BaNd2BeO5 in P2_1/c by r²SCAN -> ⟨q_Bader⟩(Ba) 1.51 e, ⟨q_Bader⟩(Nd) 2.16 e, ⟨q_Bader⟩(Be) 1.74 e, ⟨q_Bader⟩(O) -1.52 e
MnTiTaO6 in P4_2nm by HSE06 -> computed band gap Eg 2.65 eV
C16H10I2O2 in C2/c by r²SCAN+rVV10 -> NN C–H separation 1.08 Å, NN C–O separation 1.22 Å, nearest-neighbour C–C distance 1.33 Å, NN C–I separation 2.10 Å
CoCrN2 in R3m by r²SCAN -> real relative permittivity (n² − k²) at 633 nm 2.8, Im(ε) at 633 nm 18